Simulation summary

Compound & System & Method & Remark & Result \\
\hline
InGaZnO$_4$ in the amorphous phase & O atom (bonded to 1 In, 2 Ga and 1 Zn; 3.28 Å from the defect) at an O vacancy (charge 0; the missing O was bonded to 1 In, 1 Ga and 1 Zn; nearest metals Ga at 1.8 Å, In at 2.1 Å, Zn at 2.4 Å, Ga at 2.8 Å and Ga at 3.2 Å) & DFT-r2SCAN & such values missed their lab check; a learned potential made the glass; it may ionize in a larger cell; the sign means little, as η is near 1 & oxygen-17 quadrupolar coupling C_Q -1.44 MHz; η (EFG) 0.93 \\
Ga$_2$O$_3$ in the amorphous phase & O atom (bonded to 3 Ga; 2.45 Å from the defect) at an O vacancy (charge 0; the missing O was bonded to 3 Ga; nearest metals Ga at 1.5 Å, Ga at 1.6 Å, Ga at 2.5 Å, Ga at 3.3 Å and Ga at 3.3 Å) & HSE06 on r2SCAN geometries & such values missed their lab check; a learned potential made the glass & oxygen-17 quadrupolar coupling C_Q 6.40 MHz \\
amorphous In-Zn-O with In:Zn = 1:1 & O atom (bonded to 3 In and 1 Zn; 3.82 Å from the defect) at interstitial H (charge +1; as a hydroxyl; nearest metals In at 2.3 Å, Zn at 2.5 Å, In at 2.6 Å, In at 2.6 Å and In at 2.9 Å) & HSE06 on r2SCAN geometries & such values missed their lab check; a learned potential made the glass & oxygen-17 quadrupolar coupling C_Q -2.30 MHz \\
amorphous phase of In-Ga-Zn-O with 1:1:4 cation stoichiometry & O atom (bonded to 1 In and 3 Zn; 3.55 Å from the defect) at interstitial H (charge +1; as a hydroxyl; nearest metals Zn at 2.4 Å, Zn at 2.4 Å, Zn at 2.5 Å, Zn at 2.7 Å and Zn at 2.8 Å) & HSE06 on r2SCAN geometries & such values missed their lab check; a learned potential made the glass & oxygen-17 quadrupolar coupling C_Q -2.16 MHz \\
amorphous In-Ga-O with In:Ga = 1:1 & O atom (bonded to 1 In and 2 Ga at 1.80 to 2.14 Å), pristine, quenched model 4 & LAK on r2SCAN geometries & such values missed their lab check; a learned potential made the glass & oxygen-17 quadrupolar coupling C_Q 5.50 MHz \\
amorphous In-Zn-O with In:Zn = 1:2 & O atom (bonded to 3 In and 1 Zn; 2.72 Å from the defect) at an O vacancy holding one H (charge -1; as H on metal; the missing O was bonded to 4 In; nearest metals In at 1.9 Å, In at 2.2 Å, In at 2.3 Å, In at 2.7 Å and Zn at 2.9 Å) & DFT-r2SCAN & such values missed their lab check; a learned potential made the glass; it may ionize in a larger cell; metals trap two of the electrons, and in HSE06 such forms are almost never as stable as charge +1; the sign means little, as η is near 1 & oxygen-17 quadrupolar coupling C_Q 2.90 MHz; η (EFG) 0.94 \\
amorphous Ga-Zn-O with Ga:Zn = 2:1 & O atom (bonded to 2 Ga and 1 Zn at 1.84 to 1.90 Å), pristine, quenched model 2 & HSE06 on r2SCAN geometries & such values missed their lab check; a learned potential made the glass & oxygen-17 quadrupolar coupling C_Q 5.54 MHz \\
amorphous In-Zn-O with In:Zn = 1:5 & O atom (bonded to 4 Zn; 3.02 Å from the defect) at an O vacancy (charge 0; the missing O was bonded to 1 In and 3 Zn; nearest metals Zn at 1.7 Å, Zn at 1.8 Å, Zn at 2.1 Å, In at 2.2 Å and Zn at 2.9 Å) & HSE06 on r2SCAN geometries & such values missed their lab check; a learned potential made the glass; it may ionize in a larger cell & oxygen-17 quadrupolar coupling C_Q -2.61 MHz \\
amorphous phase of In-Ga-Zn-O with 2:1:1 cation stoichiometry & O atom (bonded to 4 In at 2.16 to 2.22 Å), pristine, quenched model 3 & r2SCAN with semicore states & such values missed their lab check; a learned potential made the glass & oxygen-17 quadrupolar coupling C_Q -1.20 MHz \\
amorphous phase of In-Ga-Zn-O with 4:2:3 cation stoichiometry & O atom (bonded to 4 In at 2.19 to 2.28 Å), pristine, quenched model 4 & LAK on r2SCAN geometries & such values missed their lab check; a learned potential made the glass & oxygen-17 quadrupolar coupling C_Q -2.29 MHz \\
amorphous Ga-Zn-O with Ga:Zn = 1:1 & O atom (bonded to 3 Ga; to 4 Ga without the defect; 3.29 Å from the defect) at an O vacancy (charge +2; the missing O was bonded to 1 Ga and 2 Zn; nearest metals Ga at 1.8 Å, Zn at 2.1 Å, Zn at 2.2 Å, Ga at 3.2 Å and Zn at 3.5 Å) & DFT-r2SCAN & such values missed their lab check; a learned potential made the glass & oxygen-17 quadrupolar coupling C_Q 4.55 MHz; η (EFG) 0.13 \\
amorphous phase of In-Ga-Zn-O with 3:1:1 cation stoichiometry & O atom (bonded to 2 In, 1 Ga and 1 Zn at 1.97 to 2.15 Å), pristine, quenched model 2 & LAK on r2SCAN geometries & such values missed their lab check; a learned potential made the glass & oxygen-17 quadrupolar coupling C_Q 2.39 MHz \\
amorphous phase of In-Ga-Zn-O with 5:1:6 cation stoichiometry & O atom (bonded to 2 In and 2 Zn; 3.46 Å from the defect) at interstitial H (charge +1; as a hydroxyl; nearest metals Zn at 2.6 Å, Ga at 2.7 Å, Zn at 2.8 Å, Zn at 2.8 Å and In at 2.9 Å) & HSE06 on r2SCAN geometries & such values missed their lab check; a learned potential made the glass; the sign means little, as η is near 1 & oxygen-17 quadrupolar coupling C_Q -1.61 MHz \\
amorphous In-Zn-O with In:Zn = 2:1 & O atom (bonded to 3 In and 1 Zn; 3.99 Å from the defect) at interstitial H (charge -1; as H on metal; nearest metals In at 1.8 Å, In at 1.9 Å, Zn at 2.9 Å, In at 3.0 Å and Zn at 3.4 Å) & HSE06 on r2SCAN geometries & such values missed their lab check; a learned potential made the glass; usually not the lowest form at this charge; the sign means little, as η is near 1 & oxygen-17 quadrupolar coupling C_Q -2.77 MHz \\
amorphous In-Ga-O with In:Ga = 2:1 & O atom (bonded to 2 In and 2 Ga; 3.22 Å from the defect) at interstitial H (charge +1; as a hydroxyl; nearest metals In at 2.4 Å, In at 2.6 Å, In at 2.7 Å, In at 2.7 Å and Ga at 2.9 Å) & LAK on r2SCAN geometries & such values missed their lab check; a learned potential made the glass & oxygen-17 quadrupolar coupling C_Q -1.93 MHz \\
amorphous phase of In-Ga-Zn-O with 3:2:1 cation stoichiometry & O atom (bonded to 2 Ga and 2 Zn at 1.84 to 2.09 Å), pristine, quenched model 1 & LAK on r2SCAN geometries & such values missed their lab check; a learned potential made the glass & oxygen-17 quadrupolar coupling C_Q -2.33 MHz \\
amorphous In-Ga-Zn oxide (In:Ga:Zn = 2:2:1) & O atom (bonded to 1 In and 2 Ga; 2.70 Å from the defect) at interstitial H (charge -1; as a hydroxyl; nearest metals Ga at 2.3 Å, In at 2.6 Å, In at 2.7 Å, Ga at 2.7 Å and In at 2.9 Å) & DFT-r2SCAN & such values missed their lab check; a learned potential made the glass; the structure isn't a minimum in HSE06; metals trap two of the electrons, and in HSE06 such forms are almost never as stable as charge +1 & oxygen-17 quadrupolar coupling C_Q 5.13 MHz; η (EFG) 0.58 \\
amorphous In-Ga-Zn oxide (In:Ga:Zn = 3:1:2) & O atom (bonded to 2 In and 1 Ga at 1.82 to 2.15 Å), defect-free, quenched sample 3 & LAK on r2SCAN geometries & such values missed their lab check; a learned potential made the glass & oxygen-17 quadrupolar coupling C_Q 4.13 MHz \\
amorphous Ga-Zn oxide (Ga:Zn = 5:1) & O atom (bonded to 4 Ga; 3.31 Å from the defect) at interstitial H (charge -1; as a hydroxyl; nearest metals Ga at 2.3 Å, Ga at 2.4 Å, Ga at 2.4 Å, Ga at 2.9 Å and Ga at 3.0 Å) & DFT-r2SCAN & such values missed their lab check; a learned potential made the glass; metals trap two of the electrons, and in HSE06 such forms are almost never as stable as charge +1; the sign means little, as η is near 1 & oxygen-17 quadrupolar coupling C_Q 2.83 MHz; η (EFG) 0.97 \\
amorphous In-Ga oxide (In:Ga = 1:5) & O atom (bonded to 1 In and 2 Ga; to 2 In and 2 Ga without the defect; 3.89 Å from the defect) at an O vacancy (charge +2; the missing O was bonded to 1 In and 3 Ga; nearest metals In at 2.0 Å, Ga at 2.2 Å, Ga at 2.4 Å, Ga at 2.8 Å and Ga at 3.3 Å) & HSE06 on r2SCAN geometries & such values missed their lab check; a learned potential made the glass; includes a lasting rearrangement of the glass & oxygen-17 quadrupolar coupling C_Q 4.86 MHz \\
amorphous In-Ga oxide (In:Ga = 1:2) & O atom (bonded to 1 In and 2 Ga; 3.62 Å from the defect) at interstitial H (charge +1; as a hydroxyl; nearest metals Ga at 2.5 Å, Ga at 2.5 Å, Ga at 2.7 Å, Ga at 3.3 Å and Ga at 3.5 Å) & DFT-r2SCAN & such values missed their lab check; a learned potential made the glass & oxygen-17 quadrupolar coupling C_Q 5.26 MHz; η (EFG) 0.14 \\
amorphous In-Ga-O with In:Ga = 3:1 & O atom (bonded to 2 In and 1 Ga; 3.21 Å from the defect) at an O vacancy (charge +2; the missing O was bonded to 3 In and 1 Ga; nearest metals In at 2.4 Å, In at 2.4 Å, In at 2.7 Å, Ga at 3.0 Å and Ga at 3.5 Å) & DFT-r2SCAN & such values missed their lab check; a learned potential made the glass; includes a lasting rearrangement of the glass & oxygen-17 quadrupolar coupling C_Q 5.19 MHz; η (EFG) 0.47 \\
amorphous In-Ga-Zn oxide (In:Ga:Zn = 1:2:1) & O atom (bonded to 4 Zn; to 3 Zn without the defect; 2.99 Å from the defect) at an O vacancy holding one H (charge -1; as H on metal; the missing O was bonded to 1 In, 2 Ga and 1 Zn; nearest metals Zn at 1.8 Å, In at 2.2 Å, Ga at 2.4 Å, Ga at 3.1 Å and Zn at 3.4 Å) & HSE06 on r2SCAN geometries & such values missed their lab check; a learned potential made the glass; it may ionize in a larger cell; metals trap two of the electrons, and in HSE06 such forms are almost never as stable as charge +1; the sign means little, as η is near 1 & oxygen-17 quadrupolar coupling C_Q 1.94 MHz \\